First-principles data

| crystal | symmetry | case | functional | result |
|---|---|---|---|---|
| trigonal VWZn | No. 156 | - | DFT-HSE06 | near-Fermi-level density of states (DOS, window half-width ≈ 0.2 eV) 0.473 states/eV per atom; mean Fermi speed 3.772 10⁵ m/s |
| Y2Ni4AlSi3 | P-4m2 | -1.6% biaxial strain in the (001) plane | PET-OMat-S (machine-learned potential) | cell volume per atom 15.0 Å³ per atom |